{"formula": "NbRuB", "sg": "Pmma", "xc": "r²SCAN+rVV10", "total magnetic moment per atom [Bohr magnetons per atom]": 0.0}
{"formula": "Hf2WO6", "sg": "C2/m", "xc": "r²SCAN+U+rVV10", "total magnetic moment per atom [Bohr magnetons per atom]": 0.0}
{"formula": "SrBi2Te4", "sg": "R-3m", "xc": "r²SCAN+rVV10", "total magnetic moment per atom [Bohr magnetons per atom]": 0.0}
{"formula": "RaSr3Ti4O12", "sg": "P4/mmm", "xc": "r²SCAN", "total magnetic moment per atom [Bohr magnetons per atom]": 0.0}
{"formula": "Nd3Ni3Bi4", "sg": "I-43d", "xc": "r²SCAN", "remark": "4f moments left out", "total magnetic moment per atom [Bohr magnetons per atom]": 0.0}
{"formula": "In2Ir2O7", "sg": "Fd-3m", "xc": "r²SCAN+rVV10", "total magnetic moment per atom [Bohr magnetons per atom]": 0.2}
{"formula": "In2SbP", "sg": "P-4m2", "xc": "r²SCAN+rVV10", "total magnetic moment per atom [Bohr magnetons per atom]": 0.0}
{"formula": "sulvanite copper niobium sulfide", "xc": "r²SCAN", "total magnetic moment per atom [Bohr magnetons per atom]": 0.0}
{"formula": "Cu2CdSiSe3S", "sg": "Cm", "xc": "r²SCANh", "total magnetic moment per atom [Bohr magnetons per atom]": 0.0}
{"formula": "MgAg5", "sg": "P-62m", "xc": "r²SCAN", "total magnetic moment per atom [Bohr magnetons per atom]": 0.0}
{"formula": "Ti5P3", "sg": "Pnma", "xc": "r²SCAN", "total magnetic moment per atom [Bohr magnetons per atom]": 0.0}
{"formula": "SrSI", "sg": "C2/m", "xc": "r²SCAN+rVV10", "total magnetic moment per atom [Bohr magnetons per atom]": 0.0}
{"formula": "La2N2S", "sg": "C2/c", "xc": "HSE06", "total magnetic moment per atom [Bohr magnetons per atom]": 0.0}
{"formula": "Y6Ga3O2", "sg": "I4/mmm", "xc": "r²SCAN+rVV10", "total magnetic moment per atom [Bohr magnetons per atom]": 0.0}
{"formula": "inverse trirutile Cr2WO6", "sg": "P42/mnm", "xc": "HSE06", "total magnetic moment per atom [Bohr magnetons per atom]": 0.0}
{"formula": "AgSnTe2", "sg": "R-3m", "xc": "r²SCAN+rVV10", "total magnetic moment per atom [Bohr magnetons per atom]": 0.0}